First-principles data

DFT-r2SCAN gives trigonal Ti2NbN4 (P-3m1, #164) a G-modulus of 152 GPa and a tensile modulus of 388 GPa.